First-principles data

PBE+D3(BJ) gives the (11-20) In5P2As3 surface (space group No. 160) (6.5 Å thin film) (remark: doubtful: it includes the strain energy of another functional's geometry) a specific surface energy of 0.75 J/m^2.
LDA gives the neutral point defect V_S in a sheet of ZrS2 (36-atom simulation cell) a total magnetic moment per cell of 0.085 μB and a largest on-site spin moment of 0.004 μB.
GGA-PBE gives the point defect Zr_Hf in TiHfCN (space group No. 123) (with 12.5% zirconium and +0.5% equibiaxial strain parallel to (001) in the ordered crystal's frame) a cell parameter a of 3.153 Å, a unit-cell edge length c of 4.499 Å, an average distance from the impurity site to the 6 nearest atoms of 2.253 Å and a change in average atomic volume of 0.117 %.
HSEsol gives the point defect Ga_Si (site 2 of 2) in GeSi2N4 (space group No. 11) (on 1 of 8 sublattice sites) a calculated largest gap near EF of 4.109 eV and a calculated occupied-unoccupied gap of 0.000 eV.